gas-phase reaction Cu(nacnac)(PH3) → Cu(nacnac) + PH3, nacnac: N,N'-dimethyl-2,4-pentanediiminato
functional: a collision-limit estimate on PBE0-D3(BJ)
remark: not checked against measurements
log₁₀ of the upper-bound high-pressure-limit rate coefficient in s⁻¹ at 200 °C: 5.0
log₁₀ of the upper-bound high-pressure-limit rate coefficient in s⁻¹ at 300 °C: 7.2
log₁₀ of the upper-bound high-pressure-limit rate coefficient in s⁻¹ at 400 °C: 8.7

a 6-atom Bi cluster on monolayer WS2, unreacted with the surface
functional: r²SCAN+rVV10
remark: this method missed its lab check; the program warned about an electronic state
energy of the non-flat (heaped or upright) geometry referenced to the flat-lying geometry: -2.09 eV

dissociation step *SiI2N(CH3)2 → *N(CH3)2 + *SiI2 on the (0001) facet of Ti5Si3 terminated by both Si and Ti
functional: rev-vdW-DF2
remark: the program warned about an electronic state
d(N–Si) at the transition state for the bond being cleaved: 3.05 Å
ν_imag of the transition state (magnitude, slab frozen): 103 1/cm
q_ads(TS), net Bader charge: -1.22 e
ZPE correction to the forward barrier: -0.07 eV

reaction Mo(CH2CHCH2)Cp(CO)2* → Mo(CH2CHCH2)(CO)2* + (Cp)* on Mo(110) precovered with 1.1 (Cp) per nm², 1.75 nm² cell
functional: r²SCAN+rVV10//rev-vdW-DF2
remark: the same calculation in rev-vdW-DF2 missed its lab check on clean surfaces' barriers; it may split as it lands; the saddle has no imaginary mode on a rigid slab; a lower path may have been missed; DFT didn't follow the whole path
barrier height from the adsorbed reactant to the transition state: 2.06 eV

bond-switching model of amorphous SiO2 at normal density, reaction Si-O + HCl → Si-Cl + H-O of one molecule with one Si-O bond, at one 1.63 Å bond picked for a low product, with the attacked Si bonded to 4 O, and the leaving O to 2 Si at an angle of 130° to the bond, before the molecule comes
functional: r²SCAN+rVV10
remark: the glass is a bond-switching model
atoms-in-molecules (AIM) charge on the Si undergoing attack: 3.26 e
QTAIM charge of the leaving O atom: -1.64 e

zincblende AlP in F-43m, B incorporated on the P sublattice, neutral, 2 unpaired electrons, 1e20 defects/cm³
functional: r²SCAN + T-matrix and Boltzmann transport
remark: this method missed its lab check; leaves out scattering by the defect's spin or reorientation; rough, as its electronic state depends on the k-points
mode-averaged phonon scattering rate at 1 THz due solely to defect-induced mass disorder: 0.018 ns⁻¹
mode-averaged phonon scattering rate at 1.5 THz due solely to defect-induced mass disorder: 0.094 ns⁻¹
mode-averaged phonon scattering rate at 2 THz due solely to defect-induced mass disorder: 0.31 ns⁻¹
mode-averaged phonon scattering rate at 3 THz due solely to defect-induced mass disorder: 1.9 ns⁻¹
mode-averaged phonon scattering rate at 4 THz due solely to defect-induced mass disorder: 9.0 ns⁻¹
mode-averaged phonon scattering rate at 6 THz due solely to defect-induced mass disorder: 27 ns⁻¹

RuAl in Pm-3m, cleavage through a sheet of Si on Ru sites in the (110) plane, 1.99 Si per nm² or 1 per 4 primitive cells of the plane, neutral cell, cut between atomic planes 2.11 Å apart, with Ru and Al outermost on both sides
functional: DFT (r2SCAN)
remark: r2SCAN probably overstates the clean faces' magnetism
normal traction Tn at rigid opening δ = 2.2 Å: 5.28 GPa

interstitial O near the Si4O5N2/Si(001) interface, 2.7 Å into the amorphous Si4O5N2 from interface 1, bonded to 1 N + 1 Si at charge 0, bonded to 2 Si at charge -2, Fermi level at the VBM of Si, against O2 molecules
functional: HISS
remark: one site in one model; not converged with the cell's size; not checked against measurements
defect formation energy in charge state -1: 0.69 eV

monoclinic P21/c HfO2 co-doped with Y (9.38%) and V (9.38%) on the cation sublattice, stress-free, one quasi-random Hf26Y3V3O64 cell
functional: r²SCAN+rVV10
remark: not checked against measurements
ε∞ (mean): 4.88

pristine Ru(0001) slab, band of the antisymmetric W-C stretch of C bonded to O and W (one mode per cell) at the reacting site before the step W(CO)5* → W(CO)4* + CO* (earlier: W(CO)6 dissociates at its bond to CO), 1.0 nm² cell
functional: rev-vdW-DF2
remark: such values missed their lab check in r2SCAN+rVV10
ω_harm: 408 1/cm

GaN(0001) with 0.75 ML OH and 0.25 ML H2O together capping every top Ga atom, Si atom (in C5H16NSi, which has no bond to the surface; bonded to 3 C and N) of reacted SiMe3(NMe2) (turned into C5H16NSi (with H from the slab, with no bond to the surface)), coverage 0.95 per nm²
functional: r²SCAN+rVV10
remark: the slab has an unscreened polarization field; the surface is metastable, as it has a lower form; other products may be lower
smallest bond length d(Si–C): 1.85 Å
length of the longest silicon–carbon bond: 1.87 Å
d_Si-N: 1.85 Å
height above the topmost non-hydrogen atom of the adsorbate-free surface: 3.4 Å

a bilayer of SnSSe (S-Sn-Se from the bottom) on ZrS2 midway between AbC AcB and AbC BaC stacking, sites lettered from the bottom, anions in capitals, strained to a common lattice
functional: rev-vdW-DF2
remark: not checked against measurements; sensitive to the choice of valence shells
total energy relative to the AbC AcB stacking: 19.80 meV per unit cell
van der Waals gap (distance between facing atomic planes): 3.060 Å

cyclo[CH2CH2CH2CH2CH2CH2CHCH]* on Ir(100)
functional: rev-vdW-DF2
remark: this method missed its lab check
Ead (negative = bound): -2.04 eV
formation energy referenced to gas-phase CH4 and H2: 4.82 eV

heavily doped SiGe (F-43m) with 3.12% substitution of Si by S ([S] = 7.3×10²⁰ cm⁻³), ordered alloy, periodic array of neutral dopants, at the undoped r2SCAN lattice, site symmetry -43m, no spin-orbit coupling
functional: LAK on r²SCAN geometries
remark: not checked against measurements; another form is close in energy, and other methods may prefer it; its carriers are neither clearly free nor bound
calculated mean energy of the in-gap impurity band above the valence band maximum: 0.97 eV
calculated lower edge of the in-gap impurity band relative to the VBM: 0.51 eV
calculated highest energy of the in-gap dopant band relative to the VB edge: 1.13 eV
occupancy of the in-gap impurity band: 97 %
S character of the in-gap impurity band: 13 %
fraction of the in-gap impurity band localized on the nearest neighbors of S: 44 %

single H substituting for one O in amorphous In–Sc oxide of composition In:Sc = 5:1, mean over sites
functional: HISS + transition-state theory with r²SCAN prefactors
remark: a learned potential made the glass; not checked against measurements; in r2SCAN it would probably ionise first at some sites
log10 of the rate in Hz at 100 °C for the lowest-barrier hop that takes H off a metal and into a hydroxyl, charge +1: -8.0
log10 of the rate in Hz at 250 °C for the lowest-barrier hop that takes H off a metal and into a hydroxyl, charge +1: -2.0
log10 of the rate in Hz at 400 °C for the lowest-barrier hop that takes H off a metal and into a hydroxyl, charge +1: 1.5

hydroxylated monoclinic HfO2(001), with 7.6 bridging OH per nm², recoil ejection of O from the surface, kick along the outward normal to the O atom, which has 2 O-Hf bonds to the surface and lies 0.78 Å below the highest atom, 1.06 nm² cell at 0 K
functional: RPBE on r²SCAN geometries
remark: not checked against measurements
unrelaxed removal energy of neutral O (all atoms fixed): 9.03 eV